Calculated properties

Al4GaRu5 (P4/mmm) by r²SCAN -> mean Bader basin volume (Ru) 20.5 Å³, mean Bader basin volume (Ga) 10.8 Å³, mean Bader basin volume (Al) 4.9 Å³
Cu2Ni7Y3 (R-3m) by r²SCAN -> mean Bader basin volume (Y) 14.4 Å³, mean Bader basin volume (Ni) 14.6 Å³, mean Bader basin volume (Cu) 13.4 Å³
B4NbW2 (Immm) by r²SCAN -> mean Bader basin volume (Nb) 10.9 Å³, mean Bader basin volume (W) 13.0 Å³, mean Bader basin volume (B) 8.0 Å³
B4C3Co4Y3 (I4/mmm) by r²SCAN -> mean Bader basin volume (Y) 13.0 Å³, mean Bader basin volume (Co) 12.0 Å³, mean Bader basin volume (B) 7.0 Å³, mean Bader basin volume (C) 15.3 Å³
LiO11P3V2 (C2) by r2SCAN+U -> mean Bader basin volume (Li) 4.4 Å³, mean Bader basin volume (V) 8.1 Å³, mean Bader basin volume (P) 2.7 Å³, mean Bader basin volume (O) 15.1 Å³
CoFe4Ti5 (P4/mmm) by r²SCAN -> mean Bader basin volume (Ti) 9.6 Å³, mean Bader basin volume (Fe) 16.2 Å³, mean Bader basin volume (Co) 16.4 Å³
AgCuLa2O2Te2 (P-4m2) by r²SCAN -> mean Bader basin volume (Ag) 20.0 Å³, mean Bader basin volume (La) 20.2 Å³, mean Bader basin volume (Cu) 15.4 Å³, mean Bader basin volume (O) 13.7 Å³, mean Bader basin volume (Te) 34.3 Å³
Y2Fe3B6 (Cmmm) by r²SCAN -> mean Bader basin volume (Y) 12.9 Å³, mean Bader basin volume (Fe) 11.3 Å³, mean Bader basin volume (B) 9.8 Å³